## Ta (#229), (100) facet
r2SCAN+rVV10 results
work function: 3.91 eV
experiment: work function = 4.1 eV (single crystal, (100) face, recommended from several methods)

## BaGe (#63), (010) facet
PBE results
work function: 1.77 eV